C4H12CaO10 (P-1)
functional: r2SCAN+rVV10
pressure coefficient of the band gap dE_g/dP: -62.2 meV/GPa
computed band-gap deformation potential dE_g/d ln V: 2.16 eV
computed V(∂Eg^dir/∂V): 2.24 eV
bulk modulus B: 34.7 GPa

Ca3CuAg (P21/m)
functional: r²SCAN
shear modulus: 13.1 GPa
Young's modulus: 34.6 GPa
negative ratio of transverse to axial strain: 0.32
ρ: 3.47 g/cm^3
bulk modulus B: 31.2 GPa
elastic anisotropy (universal index): 1.5